{"compound": "Si2Cl6* → SiCl2SiCl3* + Cl* step on the Si-terminated PtSi(011) slab (axes b < a < c)", "method": "rev-vdW-DF2", "remark": "not checked against measurements", "reaction energy relative to isolated adsorbed species, without coadsorbate interactions [eV]": -1.53}
{"compound": "reaction Ru(Me-amd)2(CO)2* → Ru(Me-amd)2(CO)* + CO* on Al-terminated RuAl(100)", "system": "Me-amd: N,N'-dimethylacetamidinate", "method": "RPBE//rev-vdW-DF2", "remark": "this method puts whole depositions too far uphill", "reaction energy relative to isolated adsorbed species, without coadsorbate interactions [eV]": -1.94}
{"compound": "bare Mo(110) surface", "system": "reaction Al(iBu)3 → Al(iBu)2* + iBu* (Al(iBu)3 = triisobutylaluminium), 1.54 nm² cell", "method": "RPBE//r2SCAN+rVV10", "remark": "not checked against measurements", "reaction energy from the separated reactants to the adsorbed products [eV]": -0.76}
{"compound": "clean TiC(100) surface", "system": "reaction BuSH → C4H9S* + H* (by C-H scission; BuSH = butanethiol), 1.21 nm² cell", "method": "rev-vdW-DF2//r2SCAN+rVV10", "remark": "not checked against measurements", "reaction energy from the separated reactants to the adsorbed products [eV]": 0.14}